Simulation summary

Within r2SCAN, orthorhombic KCuUS3 (potassium copper uranium sulfide) [Cmcm] is found to have an on-site magnetic moment m_Cu of -0.05 μB and an on-site magnetic moment m_U of 1.94 μB.

Within r2SCAN, monoclinic La3Ce2PuN6 (lanthanum cerium plutonium nitride) [C2/m] is found to have an on-site magnetic moment m_Ce of 0.46 μB and an on-site magnetic moment m_Pu of 4.12 μB.

Within r2SCAN, Sr2YbSbO6 [P21/c] is found to have an on-site magnetic moment m_Yb of 0.94 μB.

Within r2SCAN+U, K2UCl4F2 [P-1] is found to have an on-site magnetic moment m_U of 1.60 μB and an on-site magnetic moment m_F of -0.03 μB.

ZrPdAl [Pnma] was studied in r2SCAN, where its on-site magnetic moment m_Zr equals 0.26 μB and its on-site magnetic moment m_Pd equals 0.08 μB.

monoclinic RbUCl4 (rubidium uranium chloride) [C2/c] was studied in r2SCAN+U, where its on-site magnetic moment m_U equals 2.62 μB.

tetragonal HgFe(SCN)4 [I-4] was studied in r2SCAN, where its on-site magnetic moment m_Fe equals 3.22 μB.

triclinic CoCm2(SO4)2(TeO3)2 [P-1] was studied in r2SCAN+U, where its on-site magnetic moment m_Co equals 2.62 μB.

Within r2SCAN+rVV10, monoclinic Cs3Th2PuSe6 (cesium thorium plutonium selenide) [C2/m] is found to have an on-site magnetic moment m_Th of 0.12 μB and an on-site magnetic moment m_Pu of 5.26 μB.

monoclinic Li2MoOF5 [Cm] was studied in r2SCAN+U, where its on-site magnetic moment m_Mo equals 0.46 μB and its on-site magnetic moment m_O equals -0.10 μB.

Within r2SCAN+U, orthorhombic AlCrF5 (aluminum chromium fluoride) [Immm] is found to have an on-site magnetic moment m_Cr of 3.12 μB.

tetragonal La-Zr-Cu compound LaZrCu2 [P4/mmm] was studied in r2SCAN, where its on-site magnetic moment m_La equals 0.19 μB, its on-site magnetic moment m_Zr equals 0.21 μB and its on-site magnetic moment m_Cu equals 0.05 μB.